C2NbTa (R-3m, #166), -2.25% axial strain along [1-100] at fixed cross-section / DFT (PBEsol) / mean distance to the nearest neighbour 2.186 Å / shortest distance from Nb to its first shell of neighbours 2.198 Å / longest distance from Nb to its first shell of neighbours 2.223 Å
GaInN2 (P3m1, #156), +2.4% axial strain along [1-100] at fixed cross-section / DFT (PBE) / mean distance to the nearest neighbour 2.045 Å / shortest distance from Ga to its first shell of neighbours 1.958 Å / longest distance from Ga to its first shell of neighbours 2.089 Å
NTi, lattice fixed to that of ZrN / DFT (PBE) / mean distance to the nearest neighbour 2.297 Å / mean distance from the Ti site to its 6 nearest neighbours 2.297 Å
monoclinic Ga2S3, strained +2.25% in shear between [100] and [010] / DFT (PBE) / mean distance to the nearest neighbour 2.287 Å / shortest distance from S to its first shell of neighbours 2.241 Å / longest distance from S to its first shell of neighbours 2.379 Å
F4ScTl (P4/mmm, #123), +3% axial strain along [001] at fixed cross-section / DFT (PBEsol) / mean distance to the nearest neighbour 2.190 Å / shortest distance from Sc to its first shell of neighbours 1.995 Å / longest distance from Sc to its first shell of neighbours 1.998 Å
CoIr2Si6 (P-3m1), +2% uniaxial strain along [1-100], other dimensions held / DFT (PBE) / mean distance to the nearest neighbour 2.402 Å / shortest distance from Si to its first shell of neighbours 2.308 Å / longest distance from Si to its first shell of neighbours 2.964 Å
AlLi (Fd-3m, #227), lattice fixed to that of LiGa / DFT (PBEsol) (remark: doubtful) / mean distance to the nearest neighbour 2.664 Å / mean distance from the Al site to its 8 nearest neighbours 2.664 Å
CNi2S2Te (P21, #4), (001) plane strained biaxially by +1%, remaining dimensions unchanged / DFT (PBE) / mean distance to the nearest neighbour 2.032 Å / shortest distance from C to its first shell of neighbours 1.706 Å / longest distance from C to its first shell of neighbours 2.103 Å
CuGaO8W2 (P2, #3), (001) plane strained biaxially by +3%, remaining dimensions unchanged / DFT (PBEsol) / mean distance to the nearest neighbour 1.893 Å / shortest distance from W to its first shell of neighbours 1.818 Å / longest distance from W to its first shell of neighbours 2.066 Å
PdNi5Sn2 (Pmm2), +4.5% shear strain between [100] and [010] / DFT (PBE) / mean distance to the nearest neighbour 2.572 Å / shortest distance from Ni to its first shell of neighbours 2.547 Å / longest distance from Ni to its first shell of neighbours 2.897 Å
C3PbSi2 (Imm2, #44), +2.4% axial strain along [010] at fixed cross-section / DFT (PBE) / mean distance to the nearest neighbour 1.972 Å / shortest distance from C to its first shell of neighbours 1.910 Å / longest distance from C to its first shell of neighbours 1.951 Å
GaInSe2, 2D form, uniaxial ε = -1% along the shortest lattice translation / DFT (PBEsol) / mean distance to the nearest neighbour 2.549 Å / height between the outermost atoms 5.107 Å / shortest distance from Ga to its first shell of neighbours 2.492 Å / longest distance from Ga to its first shell of neighbours 2.605 Å / transverse strain in the plane 0.274 %
orthorhombic tridymite (O2Si) (C2221, #20), +1% axial strain along [100] at fixed cross-section / DFT (PBE) / mean distance to the nearest neighbour 1.621 Å / shortest distance from Si to its first shell of neighbours 1.615 Å / longest distance from Si to its first shell of neighbours 1.627 Å
MoSe3TaTe, 2D form / DFT (r2SCAN) / mean distance to the nearest neighbour 2.586 Å / height between the outermost atoms 3.523 Å / lattice constant a 3.465 Å / lattice constant b 6.008 Å / mean distance from the Ta site to its 6 nearest neighbours 2.619 Å
Pb8S3Se5 (Pm, #6), (001) plane strained biaxially by +1.6%, remaining dimensions unchanged / rev-vdW-DF2 / mean distance to the nearest neighbour 2.992 Å / shortest distance from Pb to its first shell of neighbours 2.928 Å / longest distance from Pb to its first shell of neighbours 3.280 Å
Al4TaW (Cmmm, #65), lattice fixed to that of TaWSi4 / DFT (PBEsol) / mean distance to the nearest neighbour 2.626 Å / mean distance from the Al site to its 10 nearest neighbours 2.650 Å
altaite (PbTe), +1.5% axial strain along [001] at fixed cross-section / DFT (PBE) / mean distance to the nearest neighbour 3.281 Å / shortest distance from Pb to its first shell of neighbours 3.281 Å / longest distance from Pb to its first shell of neighbours 3.331 Å
Ni2GeSi (Pmn21), on the lattice of Pd2GeSi / DFT (PBEsol) / mean distance to the nearest neighbour 2.413 Å / mean distance from the Ni site to its 10 nearest neighbours 2.692 Å
N6TaW4Zr (P3m1, #156), (0001) plane strained biaxially by +1.5%, remaining dimensions unchanged / DFT (PBEsol) / mean distance to the nearest neighbour 2.174 Å / shortest distance from Ta to its first shell of neighbours 2.217 Å / longest distance from Ta to its first shell of neighbours 2.221 Å
GaIn3Se3Te (P3m1, #156), strained +1.5% in shear between [11-20] and [1-100] / PBE+D3(BJ) / mean distance to the nearest neighbour 2.646 Å / shortest distance from Te to its first shell of neighbours 2.799 Å / longest distance from Te to its first shell of neighbours 2.799 Å
Hf3N2Zr (Amm2, #38), (100) plane strained biaxially by +1.5%, remaining dimensions unchanged / DFT (PBE) / mean distance to the nearest neighbour 2.259 Å / shortest distance from N to its first shell of neighbours 2.241 Å / longest distance from N to its first shell of neighbours 2.312 Å
C3GeO8 (C2, #5), +3% axial strain along [100] at fixed cross-section / DFT (r2SCAN) / mean distance to the nearest neighbour 1.404 Å / shortest distance from C to its first shell of neighbours 1.364 Å / longest distance from C to its first shell of neighbours 1.482 Å
Bi2FeMnO6 (R3, #146), (0001) plane strained biaxially by +2%, remaining dimensions unchanged / DFT (PBEsol) / mean distance to the nearest neighbour 2.036 Å / shortest distance from O to its first shell of neighbours 1.945 Å / longest distance from O to its first shell of neighbours 2.122 Å
BP (F-43m, #216), lattice fixed to that of BAs / DFT (PBEsol) / mean distance to the nearest neighbour 2.070 Å / mean distance from the P site to its 4 nearest neighbours 2.070 Å
S2Sb2SnTe2, 2D form, isotropic in-plane strain of +4% / DFT (PBE) / mean distance to the nearest neighbour 2.933 Å / height between the outermost atoms 9.844 Å / shortest distance from Sn to its first shell of neighbours 2.980 Å / longest distance from Sn to its first shell of neighbours 3.253 Å
CaP2Pd2 (I4/mmm, #139), (001) plane strained biaxially by +3%, remaining dimensions unchanged / DFT (PBEsol) / mean distance to the nearest neighbour 2.523 Å / shortest distance from P to its first shell of neighbours 2.226 Å / longest distance from P to its first shell of neighbours 2.482 Å
PtNiCu2Al4 (Pmmm), +2% biaxial strain in the (001) plane, other dimensions held / DFT (PBEsol) / mean distance to the nearest neighbour 2.578 Å / shortest distance from Al to its first shell of neighbours 2.556 Å / longest distance from Al to its first shell of neighbours 3.073 Å
Al2AsIn2P3 (Pmm2, #25), lattice fixed to that of In2Ga2P3As / DFT (PBEsol) / mean distance to the nearest neighbour 2.428 Å / mean distance from the Al site to its 4 nearest neighbours 2.404 Å
HfMoN (P3m1, #156), lattice fixed to that of HfMoC / DFT (PBEsol) / mean distance to the nearest neighbour 2.158 Å / mean distance from the N site to its 6 nearest neighbours 2.173 Å
TaNbP2 (Imm2), +4.5% shear strain between [010] and [001] / DFT (PBE) / mean distance to the nearest neighbour 2.518 Å / shortest distance from Ta to its first shell of neighbours 2.502 Å / longest distance from Ta to its first shell of neighbours 2.573 Å
Cd3MgS2Se2 (P3m1, #156), lattice fixed to that of MgZn3S2Se2 / DFT (PBE) / mean distance to the nearest neighbour 2.425 Å / mean distance from the Cd site to its 4 nearest neighbours 2.460 Å
IrMn (Pm-3m, #221), lattice fixed to that of IrAl / DFT (PBEsol) / mean distance to the nearest neighbour 2.592 Å / mean distance from the Mn site to its 8 nearest neighbours 2.592 Å